Computed values

Calculations on LuYSc2O6 in Pmn21 with r2SCAN yield a computed band gap of 5.14 eV.

With PBE, we obtain for TbPtGe in Pnma (remark: 4f moments left out) a magnetic moment of 0.00 μB per atom.